Calculations on ordered In0.2Al0.8As0.8Sb0.2(11-20) surface (R3m, no. 160) (6.2 Å thick film) with HISS yield a conduction band minimum below the vacuum level of 4.7 eV.
With GGA-PBEsol, we obtain for a (110) slab of MgY5Sc4 intermetallic (P4/mmm, no. 123) (9.7 Å thick film) a WF of 3.0 eV.